DFT results

* Ba2ZrPbO6 in I4/m: PET-OMAD-S (machine-learned potential) mean atomic volume 15.1 Å^3/atom